Computed values

Crystal & Space group & Case & Theory & Remark & Energy relative to the Cmmm order [meV/atom] \\
\hline
NbW & Pm$\bar{3}$m, No. 221 & - & GGA-PBEsol & doubtful: it includes the strain energy of another functional's geometry & 9.130 \\
ReMoO$_{6}$ & P2/m, No. 10 & - & r²SCAN & doubtful & 1.339 \\
VW & R$\bar{3}$m, No. 166 & - & GGA-PBEsol & - & 1.047 \\
Ti3CN2 & Cmcm & - & rSCAN & doubtful: it includes the strain energy of another functional's geometry & -2.108 \\
Ge3SiO8 & Imm2 & - & SevenNet-0 (machine-learned potential) & - & 3.883 \\
W$_{2}$TeO$_{9}$ & Imma, No. 74 & Imma order with 44% unlike pairs & r²SCAN & doubtful: it includes the strain energy of another functional's geometry & -6.242 \\
ordered Mg$_{0.5}$Zn$_{0.5}$O & Ima2, No. 46 & - & DFT-LDA & - & -3.098 \\
ordered Sn$_{0.5}$Ge$_{0.5}$O$_{2}$ & Imm2, No. 44 & - & rigid-ion Morse (force field) & - & 8.312 \\